Calculations on Ir(100): C2H6* → 2 CH3* with r2SCAN+rVV10//rev-vdW-DF2 (remark: not checked against measurements) yield a reaction energy (each species adsorbed separately) of -0.47 eV.
With optB88-vdW//rev-vdW-DF2, we obtain for elementary dissociation Al(CH3CH(CH2)CH3)2* → Al(CH3CH(CH2)CH3)* + CH3CH(CH2)CH3* on NiAl(100) terminated by Al (remark: this method puts whole depositions too far uphill) a reaction energy (each species adsorbed separately) of -0.87 eV.
With rev-vdW-DF2, we obtain for the reaction SiI3CH2CHCH2* → CH2CHCH2* + SiI3* on Ni/Si-terminated NiSi(010) (axes b < a < c) (remark: not checked against measurements; an adsorbate has partly split) a reaction energy (each species adsorbed separately) of -0.94 eV.
With rev-vdW-DF2, we obtain for the loss of one F atom from adsorbed CF4 to the Rh(100) surface, leaving CF3* and F* (remark: not checked against measurements) a reaction energy (each species adsorbed separately) of -0.43 eV.